First-principles data

* Al-Ir compound Al3Ir [#194], freestanding 0.45-nm-diameter nanowire oriented along the [0001] direction, 8 atoms/cell, cell formula Al6Ir2: r2SCAN (remark: partly reconstructed from the ideal cut; magnetic here, unlike the bulk, perhaps spuriously; another spin state competes) maximum magnetic moment per atomic site 0.07 Bohr magnetons, minimum local magnetic moment (negative if antiparallel to the largest) 0.01 Bohr magnetons, net total of the atom-resolved magnetic moments (8-atom cell) 0.20 Bohr magnetons
* Pd2Al3 [P-3m1], free-standing 0.44 nm diameter [10-10] nanowire, 7 atoms per repeat, as Al4Pd3: r2SCAN (remark: partly reconstructed from the ideal cut; magnetic here, unlike the bulk, perhaps spuriously; another spin state competes) maximum magnetic moment per atomic site 0.03 Bohr magnetons, minimum local magnetic moment (negative if antiparallel to the largest) 0.01 Bohr magnetons, net total of the atom-resolved magnetic moments (7-atom cell) 0.13 Bohr magnetons